Simulation summary

Crystal	Symmetry	Theory	Bulk modulus [GPa]
orthorhombic Ga3Pd5	Cmmm, #65	r2SCAN meta-GGA	165